First-principles data

Compound & System & Theory & Remark & Result \\
\hline
(100) germanium with a 2×1 dimer reconstruction and every dimer atom singly H-terminated & etch step (*Ge)2(*GeH)GeF + HF(g) → (*Ge)2GeF2 + *GeH2 (HF breaking the Ge-Ge dimer bond), in-plane cell area of 1.28 nm² & HSE06-D3(BJ)//r²SCAN+rVV10 & r2SCAN+rVV10 missed its lab check on barriers & activation barrier (from the adsorbed state) 1.55 eV \\
Si(100)-(2×1), with one H on each dimer atom & reaction Si-H* + SiH2(NHtBu)2 → Si-NHtBu* + SiH3(NHtBu) (ligand's swap with surface hydrogen), 1.18 nm² cell & rev-vdW-DF2//r²SCAN+rVV10 & not checked against measurements & activation barrier (from the adsorbed state) 1.36 eV; transition-state energy (relative to the separated reactants) 0.76 eV; reverse barrier (from the adsorbed products) 1.19 eV; overall barrier (largest rise from any state to a later one, desorption included) 1.36 eV \\